Simulation summary

r2SCAN meta-GGA run on a-InGaZnO₄ at a low density of 4.75 g/cm³, O atom (neighbours Ga at 1.91 Å (which has 4 O), In at 2.14 Å (5 O), Zn at 2.20 Å (3 O), In at 2.21 Å (4 O); 2.54 Å from the defect) at an O vacancy holding one H (charge +1; as H on metal; the missing O was bonded to 1 In, 1 Ga and 2 Zn; nearest metals Zn at 1.7 Å, Zn at 1.9 Å, Ga at 2.2 Å, In at 2.5 Å and Zn at 3.1 Å) (remark: such values missed their lab check; a learned potential made the glass) finished: quadrupole coupling C_Q of ¹⁷O = 2.10 MHz, field-gradient asymmetry η = 0.66
LAK on r²SCAN geometries run on a-InGaZnO (In:Ga:Zn = 1:1:4), O atom (bonded to 1 In, 1 Ga and 2 Zn; 2.88 Å from the defect) at an O vacancy holding two H (charge 0; as two H on metals; the missing O was bonded to 4 Zn; nearest metals Zn at 1.9 Å, Zn at 2.0 Å, Zn at 2.1 Å, Zn at 2.1 Å and Zn at 3.7 Å) (remark: such values missed their lab check; a learned potential made the glass; includes a lasting rearrangement of the glass) finished: quadrupole coupling C_Q of ¹⁷O = -2.31 MHz
LAK on r²SCAN geometries run on a-InGaZnO (In:Ga:Zn = 1:3:2), O atom (bonded to 2 Ga and 1 Zn; 3.00 Å from the defect) at interstitial H (charge -1; as H on metal; nearest metals In at 1.8 Å, Ga at 2.7 Å, Ga at 2.7 Å, Zn at 2.8 Å and Zn at 2.9 Å) (remark: such values missed their lab check; a learned potential made the glass; usually not the lowest form at this charge) finished: quadrupole coupling C_Q of ¹⁷O = 4.28 MHz
LAK on r²SCAN geometries run on amorphous In-Ga-Zn oxide (In:Ga:Zn = 3:1:2), O atom (bonded to 1 In and 2 Ga; to 1 In and 3 Ga without the defect; 2.33 Å from the defect) at an O vacancy holding one H (charge -1; as H on metal; the missing O was bonded to 2 In and 1 Ga; nearest metals In at 2.0 Å, In at 2.3 Å, Ga at 2.4 Å, Ga at 3.0 Å and Zn at 3.5 Å) (remark: such values missed their lab check; a learned potential made the glass; metals trap two of the electrons, and in HSE06 such forms are almost never as stable as charge +1) finished: quadrupole coupling C_Q of ¹⁷O = 2.56 MHz
LAK on r²SCAN geometries run on a-InGaO (In:Ga = 1:5), O atom (bonded to 3 Ga; 3.87 Å from the defect) at an O vacancy (charge +2; the missing O was bonded to 3 Ga; nearest metals Ga at 2.1 Å, Ga at 2.6 Å, Ga at 2.7 Å, Ga at 3.1 Å and Ga at 3.4 Å) (remark: such values missed their lab check; a learned potential made the glass; includes a lasting rearrangement of the glass) finished: quadrupole coupling C_Q of ¹⁷O = 4.49 MHz